First-principles data

- HgCu$_2$SiSe$_4$ (I$\bar{4}$2m), neutral interstitial Hg, vs. pure elements, 32 atoms/cell: N12 (remark: doubtful: it includes the strain energy of another functional's geometry) ΔE$_f$ 2.35 eV
- Ti₂WMoS₈ (Pmm2), neutral Mo-on-Ti antisite defect (MoTi) (site 1 of 2), relative to the pure elements, supercell of 24 atoms: rVV10 ΔE$_f$ 0.76 eV